{"compound": "In3GaAl4As8", "space_group": "P-42m", "method": "r²SCAN", "bulk modulus B [GPa]": 68}